DFT results

## cubic ZrOS, +1.5% (001) biaxial strain
PW91 results
hole conductivity effective mass (directional harmonic mean): 0.651 m_0

## Pb$_{3}$SnTe$_{4}$ (No. 123), +2.4% (001) biaxial strain
AM05 results
hole conductivity effective mass (directional harmonic mean): 0.088 m_0
⟨σ$_{∥}$⟩ (tension positive): 2.617 GPa

## Zr3Si3N8 (R-3m)
DFT-PBEsol results
hole conductivity effective mass (directional harmonic mean): 0.636 m_0

## cubic K$_{2}$SnBr$_{6}$, +0.8% (001) biaxial strain
DFT-r2SCAN results
remark: doubtful
hole conductivity effective mass (directional harmonic mean): 1.134 m_0

## Na2Cd3Te4 (P-43m)
WC results
hole conductivity effective mass (directional harmonic mean): 0.252 m_0

## LiMgP (No. 129)
PW91 results
hole conductivity effective mass (directional harmonic mean): 0.572 m_0

## nitratine (NaNO3) (R-3c), +0.75% shear strain between [0001] and [11-20]
DFT (LDA) results
remark: doubtful
hole conductivity effective mass (directional harmonic mean): 6.564 m_0

## KLi6BiO6 (R-3m)
GLLB-SC results
remark: doubtful
hole conductivity effective mass (directional harmonic mean): 1.695 m_0

## hexagonal WO$_{3}$ (No. 191), +0.5% [11$\bar{2}$0] uniaxial strain
DFT-PBE results
remark: doubtful
hole conductivity effective mass (directional harmonic mean): 1.922 m_0

## ScAlO3 (I4/mcm), at 16 GPa
DFT-PBEsol results
remark: doubtful
hole conductivity effective mass (directional harmonic mean): 1.104 m_0

## Na$_{2}$In$_{2}$GeS$_{6}$ (No. 9), +2.25% [100] uniaxial strain
revPBE results
remark: doubtful
hole conductivity effective mass (directional harmonic mean): 1.430 m_0

## InAgP$_{2}$O$_{6}$ (No. 5)
PBE+D3(BJ) results
remark: doubtful
hole conductivity effective mass (directional harmonic mean): 3.323 m_0

## ordered Hf$_{0.5}$Zr$_{0.25}$Ti$_{0.25}$O$_{2}$ (No. 21)
DFT-r2SCAN results
remark: doubtful
hole conductivity effective mass (directional harmonic mean): 2.923 m_0

## MgGaAlSe4 (I-4), at 2 GPa
AM05 results
hole conductivity effective mass (directional harmonic mean): 0.819 m_0

## ordered Cd$_{0.5}$Hg$_{0.5}$Cl$_{2}$ (No. 115)
PBE+D3(BJ) results
remark: doubtful
hole conductivity effective mass (directional harmonic mean): 0.942 m_0

## Hf$_{2}$N$_{2}$Se (No. 164)
DFT-PBEsol results
hole conductivity effective mass (directional harmonic mean): 0.377 m_0
arithmetic mean of the Voigt and Reuss shear moduli: 88.07 GPa
isotropic Young's modulus in the Voigt–Reuss–Hill (VRH) scheme: 225.6 GPa
second-order elastic constant C$_{11}$: 295.0 GPa
second-order elastic constant C$_{12}$: 149.0 GPa

## ordered W$_{0.25}$Mo$_{0.75}$O$_{3}$ (No. 6), uniaxial strain ∥ [100]: +1.5%, transverse dimensions constant
vdW-DF-cx results
hole conductivity effective mass (directional harmonic mean): 1.785 m_0

## Ta2O5 (Cm)
DFT-r2SCAN results
hole conductivity effective mass (directional harmonic mean): 2.279 m_0

## LiInPCl (No. 160)
PBE+D3(BJ) results
remark: doubtful
hole conductivity effective mass (directional harmonic mean): 0.319 m_0

## In4GaP5 (Imm2), +3% uniaxial strain along [001], other dimensions held
DFT-PBE results
remark: doubtful: the gap is so narrow that the bands may be inverted
hole conductivity effective mass (directional harmonic mean): 0.063 m_0

## HgZnS2 (P63mc), +2.25% shear strain between [1-100] and [0001]
DFT-PBEsol results
hole conductivity effective mass (directional harmonic mean): 0.165 m_0
elastic strain energy: 0.729 meV/atom
stress in shear: 0.468 GPa

## ordered Mg$_{0.5}$Zn$_{0.5}$Al$_{2}$O$_{4}$ (No. 216)
DFT-PBE results
remark: doubtful
hole conductivity effective mass (directional harmonic mean): 1.074 m_0

## ordered ZnS$_{0.5}$Te$_{0.5}$ (No. 160)
DFT-PBEsol results
remark: doubtful: the gap is so narrow that the bands may be inverted
hole conductivity effective mass (directional harmonic mean): 0.187 m_0

## InAlO$_{3}$ (No. 194)
DFT-PBE results
hole conductivity effective mass (directional harmonic mean): 1.481 m_0